| Formula | Space group | Case | Method | Remark | Result |
|---|---|---|---|---|---|
| MoTa4VC6 | P-3m1, trigonal | - | LDA | doubtful: it includes the strain energy of another functional's geometry | E_f -0.5 eV per atom |
| Ir3Ru3MoTi | P4mm, tetragonal | with the lattice vectors of TiMoRu3Ni3 | PBEsol | - | DOS within ~0.2 eV of EF 0.696 states/eV per atom |
| ZrPd2Au | Fmmm | - | PBEsol | - | DOS within ~0.4 eV of EF 0.329 states/eV per atom |
| Cu2Ag | P63/mmc, hexagonal | - | PBEsol | - | mean atomic volume 13 Å³/atom |
| AlAg2AsS4 | P1, triclinic | +0.8% biaxial strain parallel to (001) | PBEsol | without LO-TO splitting | highest Γ-point phonon frequency 462 cm^-1 |
| TiHfTe4 | P2/m, monoclinic | at p = 1.5 GPa | rVV10 | - | lowest Γ-point phonon frequency excluding acoustic modes (imaginary reported as negative) 69.85 cm^-1 |
| ZrHfC | P3m1, trigonal | - | r2SCAN | - | mean atomic volume 17 Å³/atom |
| AgCo2Zr2 | Immm, orthorhombic | -1.5% biaxial strain parallel to (001) | HSE06 | doubtful: it relaxed to a cell whose proportions differ from the given one's by over 8% | net magnetic moment μ 0.3 μ_B/atom |
| BiAg2Ni3 | P-6m2, hexagonal | with the lattice vectors of Ni3In2Bi | HSE06 | without LO-TO splitting | highest Γ-point phonon frequency 218 cm^-1 |
| LuYLi6Sb4 | C2/m, monoclinic | - | PBEsol | - | mean atomic volume 20 Å³/atom |
| Al2La2Se3S | Pm, monoclinic | - | r2SCAN | - | volumetric mass density 5.237 g/cc; mean distance to the closest neighbouring atom 2.656 Å; lattice parameter a 5.981 Å; b 4.105 Å; unit-cell edge length c 8.261 Å; β angle of the conventional unit cell 110.1 ° |
| MgBaPH | P63mc, hexagonal | -1% biaxial strain parallel to (0001) | DD-RSH-CAM | - | calculated lowest direct band-gap energy E_dir 2.706 eV |
| TaNb3Mo4 | Pmmm | - | r2SCAN | without LO-TO splitting | highest Γ-point phonon frequency 254 cm^-1 |
| Ag2CuCoPb4N2 | I4/mmm, tetragonal | - | BEEF-vdW | - | E_f 0.3 eV per atom |
| Al7As5Sb2 | R3m, rhombohedral | at p = 6 GPa | HSE06 | - | mean atomic volume 23 Å³/atom |
| Mg2ZrN2 | P-3m1 | - | r2SCAN | - | mean atomic volume 14 Å³/atom |